Bi2 O1 Sc4 (I4/mmm, No. 139) was studied in r2SCAN meta-GGA (remark: metallic, and in good metals electrons carry most of the heat), where its bulk modulus divided by modulus of rigidity equals 2.03, its longitudinal sound velocity equals 4.39 km/s, its transverse speed of sound equals 2.39 km/s, its Debye velocity equals 2.67 km/s, its Debye characteristic temperature equals 288 K and its minimum lattice contribution to the thermal conductivity equals 0.67 W m⁻¹ K⁻¹.